{"compound": "Hf4N3", "space_group": "I4/mmm", "method": "OFR2", "remark": "doubtful: it includes the strain energy of another functional's geometry", "formation enthalpy [eV per atom]": -1.71}
{"compound": "BaMg2Si2", "space_group": "I4/mmm", "method": "MS2", "remark": "doubtful: it includes the strain energy of another functional's geometry", "formation enthalpy [eV per atom]": -0.36}